Computed values

Pb$_{2}$RuBiO$_{6}$ (001) surface (space group P2$_{1}$/c, #14), 4.2 Å film
functional: r2SCAN+rVV10
remark: not the ground state; doubtful: it includes the strain energy of another functional's geometry
γ$_{surf}$: 1.00 J/m2

Ti2InS (space group R3m)
functional: PET-OMAD-S (machine-learned potential)
min. optical phonon freq. at Γ (imag. as negative): 91.10 1/cm

Rh$_{3}$AuZn$_{4}$ (space group Pmmm, #47), Ag$_\text{Au}$, 1 in 4
functional: r2SCAN
density of electronic states g(E) within roughly 0.4 eV on either side of the Fermi level: 0.321 states/eV per atom

WMoSTe$_{3}$ (space group Pm, #6), I$_\text{Te}$ (site 3 of 6), 1 in 12
functional: r2SCAN+D3(BJ)
a: 6.254 Å
lattice parameter b: 3.401 Å
unit-cell parameter c: 13.75 Å
⟨d$_{NN}$⟩ (dopant site, 3-fold coordination): 2.718 Å
volume change per atom: 0.387 %

VRh (space group P4/mmm), Fe substituting for V, 1 in 16
functional: PBEsol
density of electronic states g(E) within roughly 0.4 eV on either side of the Fermi level: 1.038 states/eV per atom
cell spin magnetic moment: 0.006 μ_B
highest spin magnetic moment among all atomic sites: 1.369 μ_B

GaAlP$_{2}$ (space group C2, #5), P$_\text{Ga}^{×}$ (site 1 of 4), 32-atom cell
functional: r2SCAN
remark: doubtful
cell spin magnetic moment: 0.222 μ_B
highest spin magnetic moment among all atomic sites: 0.031 μ_B

Pd$_{2}$In (110) surface (space group C2/m, #12), 7.4 Å film
functional: PBEsol
electron work function: 4.41 eV

Ir$_{3}$Co$_{4}$ (010) surface (space group P$\bar{1}$, #2), 10.4 Å film
functional: r2SCAN
remark: doubtful: it includes the strain energy of another functional's geometry
γ$_{surf}$: 2.30 J/m2

Rb$_{2}$TaF$_{2}$Br$_{4}$ (110) surface (space group C2/m, #12), 5.9 Å film
functional: vdW-DF2
remark: doubtful: it includes the strain energy of another functional's geometry
γ$_{surf}$: 0.16 J/m2

Nb2CSe2 (space group R-3m)
functional: HSE12s
computed electronic band gap: 0.00 eV

Ti$_{4}$AuAsN$_{2}$ (11$\bar{2}$0) surface (space group P$\bar{6}$m2, #187), 6.1 Å film
functional: HSE06
remark: doubtful: it includes the strain energy of another functional's geometry
γ$_{surf}$: 1.85 J/m2

Tl$_{4}$Cr$_{2}$F$_{2}$I$_{3}$Cl$_{3}$ (space group C2, #5)
functional: PBEsol
computed electronic band gap: 0.00 eV